First-principles data

* amorphous oxide with a metal composition of In:Ga:Zn = 1:2:1, O atom (bonded to 3 Ga and 1 Zn at 1.86 to 2.24 Å), defect-free, quenched sample 7: r²SCAN with semicore states (remark: such values missed their lab check; a learned potential made the glass) NQCC C_Q for ¹⁷O 3.42 MHz
* the gas-phase ligand exchange ReF6 + BH3 → ReHF5 + BH2F: transition-state theory with Eckart tunneling on CCSD(T)//ωB97X-D3(BJ) (remark: not checked against measurements; strong spin-orbit coupling is left out; its basis overbinds saddles with such heavy atoms, so the barrier is probably too low) log10 of the bimolecular rate constant in cm³/(molecule·s) at 100 °C (high-pressure limit) -17.3, log10 of the bimolecular rate constant in cm³/(molecule·s) at 200 °C (high-pressure limit) -16.3, log10 of the bimolecular rate constant in cm³/(molecule·s) at 300 °C (high-pressure limit) -15.6, log10 of the bimolecular rate constant in cm³/(molecule·s) at 400 °C (high-pressure limit) -15.1
* wurtzite GaN, B-on-Ga substitution paired with a Ca-on-Ga substitution (B_Ga–Ca_Ga), charge 0, Cs symmetry, local vibrational mode: the 6th highest of 9, mostly of atoms other than the defect's B, in a phonon gap: r2SCAN (remark: its lab check passed, but had no case like this) ν_harm(¹⁵N) − ν_harm(¹⁴N) for substitution of one N at a distance of 1.54 Å from the defect B -8.4 cm⁻¹
* Au atom occupying an Pd site in amorphous Pd₈₀Si₂₀, mean over sites: r2SCAN (remark: this method missed its lab check; a learned potential made the glass; sites were chosen for an easy hop of the host's atom) Ea(vacancy hop) − Ea(Pd self-hop), from barrier difference minus vacancy binding -0.21 eV
* glassy Si₄O₅N₂, reaction Si-O + H2 → Si-H + H-O of one molecule with one Si-O bond, at one 1.69 Å bond picked for a low transition state, with the attacked Si bonded to 3 N and 1 O, and the leaving O to 2 Si at an angle of 94° to the bond: PBE0-D3(BJ) on r²SCAN+rVV10 geometries (remark: not checked against measurements; a learned potential made the glass) pre-reactive complex energy relative to the separated reactants (free molecule and empty glass) -0.10 eV
* ferroelectric orthorhombic HfO₂, Ti-on-Hf substitution (Ti_Hf), charge +1, spin 1/2, about C1 symmetry, nucleus: Hf with 7 O at 2.03 to 2.26 Å, 2.26 Å from the atom with the most spin: PBEsol on HSE06 geometries (remark: a lower, rearranged state exists; the electron may be partly the host's own) Voronoi spin population of the atom -0.003 electrons
* reaction Ni(tmeda)Cl2* → NiCl2* + tmeda* on Ni/Si-terminated NiSi(111) precovered with 5.2 Cl per nm², 1.54 nm² cell, tmeda: tetramethylethylenediamine: rev-vdW-DF2 (remark: this method missed its lab check on clean surfaces' barriers; the layer rearranges into a higher form than its reference, and a lower one may exist; the search may have missed a lower arrangement of the layer; the path may rise further; any barrier to entering the layer is left out; only an estimate, as no saddle converged) transition-state energy relative to the gas-phase reactant -1.07 eV
* Ir (space group Fm-3m), Rh migration by the vacancy mechanism, on Ir's site, paired with a vacancy of Ir: PBEsol on r²SCAN geometries (remark: not checked against measurements) 3D migration barrier 2.78 eV, maximum saddle-point energy of the dopant-moving jumps, with the lowest dopant–vacancy pair as zero 2.43 eV, vacancy–solute binding energy, positive for attraction 0.00 eV